Task: estimate the r2SCAN meta-GGA result for La3NdO6 [Ia-3].
Answer: theoretical density 6.01 g/cm^3 and energy relative to competing phases 8 meV per atom

Q: What does r2SCAN+rVV10 give for monoclinic LaYO₄ [P2₁/m, No. 11]?
A: The theoretical density is 5.79 g/cm^3, the energy relative to competing phases is 93 meV per atom and the cohesive energy Ec is 6.46 eV/atom.

Q: What does r2SCAN meta-GGA give for triclinic Ba₈Mo₈O₃₃ [P1, No. 1]?
A: The theoretical density is 4.91 g/cm^3, the energy relative to competing phases is 24 meV per atom and the cohesive energy Ec is 5.85 eV/atom.

Q: What does r2SCAN meta-GGA give for tetragonal AuCuTi₂ [P4/nmm, No. 129]?
A: The theoretical density is 9.52 g/cm^3, the energy relative to competing phases is 37 meV per atom, the cohesive energy Ec is 4.46 eV/atom and the N(EF) is 0.52 per eV per atom.

Task: estimate the r2SCAN+rVV10 result for orthorhombic Be₄TeSe₃ [Pmm2, No. 25].
Answer: theoretical density 4.53 g/cm^3, energy relative to competing phases 28 meV per atom and cohesive energy Ec 4.06 eV/atom

Q: What does r2SCAN+rVV10 give for NiAs-type MgSe?
A: The theoretical density is 4.23 g/cm^3, the energy relative to competing phases is 12 meV per atom and the cohesive energy Ec is 3.71 eV/atom.
Experiment gives MgSe (phase not stated) a density of 4.21 g/cm³ and a cohesive energy of 662 kJ/mol (heats of formation).

Task: estimate the r2SCAN meta-GGA result for orthorhombic CuBiSrS₃ [Pnma, No. 62].
Answer: theoretical density 5.54 g/cm^3 and cohesive energy Ec 3.86 eV/atom

Task: estimate the r2SCAN meta-GGA result for trigonal Hf₂Sc₂Tl₂N₃ [P-3m1, No. 164] (non-spin-polarized).
Answer: theoretical density 10.65 g/cm^3, cohesive energy Ec 5.68 eV/atom and N(EF) 0.57 per eV per atom